At the r2SCAN meta-GGA level, V3Mo2 (R-3m) (+1.5% [11-20] uniaxial strain) shows an average volume per atom of 14.2 Å³ per atom. At the DFT (PBEsol) level, K2SrPbSi2O7 (P3) shows a 50th-percentile optical transition energy of 8.656 eV. At the HSE06 hybrid DFT level, Ni2AgIn2 (P3m1) (remark: without LO-TO splitting) shows a top zone-centre optical mode of 221 cm⁻¹. At the PET-MAD-S 1.6 (machine-learned potential) level, BaLa2N2 (I4/mmm) (remark: without LO-TO splitting) shows a top zone-centre optical mode of 420 cm⁻¹. At the TM level, Zr4TiRuN6 (Amm2) shows a calculated band gap Eg of 0.00 eV. At the DFT (PBEsol) level, MnNiZn6 (I4/mmm) (P = 3 GPa) shows a reflectance at 589 nm of 51.66 %, a refractive index at 589 nm of 2.641, a k at 589 nm of 2.932, a refractive index at 193 nm of 0.941 and a k at 193 nm of 2.191. At the DFT (PBEsol) level, Mn3S2Se (P6_3mc) shows a calculated band gap Eg of 0.00 eV. At the HSE06 hybrid DFT level, KNaSr2Cl6 (R3) (-0.8% biaxial strain parallel to (10-10)) shows a calculated Eg (direct) of 6.667 eV, an E_strained − E_unstrained of 0.500 meV per atom and a mean in-plane normal stress in the tension-positive convention of -0.228 GPa.